{"formula": "m-ZrO2", "case": "complex formed by Ge at the Zr position and Ge at the Zr position (Ge_Zr–Ge_Zr), charge +1, spin 1/2, about Ci symmetry, nucleus: Zr with 7 O at 2.01 to 2.31 Å, 2.26 Å from the atom with the most spin, mean of 2 alike", "xc": "DD-PBE0 on HSE06 geometries", "remark": "the isotropic part is numerically unsure by about 3 MHz; the isotropic part lacks core polarization", "isotropic ⁹¹Zr HFCC [MHz]": 2.30}
{"formula": "HfZrO4", "sg": "Pc, #7", "case": "complex formed by a H interstitial defect and Sc at the Hf position (H_i–Sc_Hf), polar orthorhombic phase, Hf and Zr in alternate (001) planes, charge +1, spin 1/2, about C1 symmetry, nucleus: Zr with 7 O at 2.02 to 2.28 Å, 2.28 Å from the atom with the most spin", "xc": "PBEsol on HSE06 geometries", "remark": "the isotropic part is numerically unsure by about 3 MHz; the isotropic part lacks core polarization", "isotropic ⁹¹Zr HFCC [MHz]": 5.70}
{"formula": "polar orthorhombic HfO2", "sg": "Pca21, #29", "case": "complex formed by interstitial O and Zr at the Hf position (O_i–Zr_Hf), charge -1, spin 1/2, about C1 symmetry, nucleus: Zr with 8 O at 2.05 to 2.32 Å, part of the defect, 4.3 Å from the atom with the most spin", "xc": "PBEsol on HSE06 geometries", "remark": "this charge is never the stable one; the isotropic part is numerically unsure by about 3 MHz; the electron may be partly the host's own; the isotropic part lacks core polarization", "isotropic ⁹¹Zr HFCC [MHz]": -5.63}
{"formula": "zircon (ZrSiO4)", "case": "complex formed by P at the Si position and N at the O position (P_Si–N_O), charge -1, spin 1/2, about C1 symmetry, nucleus: Zr with 8 O at 2.20 to 2.32 Å, with the most spin", "xc": "HSE06", "remark": "hardly checked against measurements for such a metal; this charge is never the stable one; much of the isotropic part may be the PAW potential's error; the isotropic part is numerically unsure by about 3 MHz; the orbital term is left out, and may be large; the isotropic part lacks core polarization", "isotropic ⁹¹Zr HFCC [MHz]": 163}
{"formula": "low quartz (SiO2)", "case": "complex formed by a K interstitial defect and Zr at the Si position (K_i–Zr_Si), charge 0, spin 1/2, about C1 symmetry, nucleus: Zr with 4 O at 1.98 to 2.03 Å, part of the defect and with the most spin", "xc": "r²SCAN on HSE06 geometries", "remark": "hardly checked against measurements for such a metal; this charge is never the stable one; much of the isotropic part may be the PAW potential's error; the isotropic part is numerically unsure by about 3 MHz; the orbital term is left out, and may be large; the isotropic part lacks core polarization; in a test radical the isotropic part was over 25% off the all-electron value", "isotropic ⁹¹Zr HFCC [MHz]": -374}
{"formula": "AlN", "case": "complex formed by Zr at the Al position and Ca at the Al position (Zr_Al–Ca_Al), charge +1, spin 1/2, about C1 symmetry, nucleus: Zr with 4 N at 1.99 to 2.07 Å, part of the defect, 4.73 Å from the atom with the most spin", "xc": "r²SCAN on HSE06 geometries", "remark": "the isotropic part is numerically unsure by about 3 MHz; the isotropic part lacks core polarization; in a test radical the isotropic part was over 25% off the all-electron value", "isotropic ⁹¹Zr HFCC [MHz]": 0.06}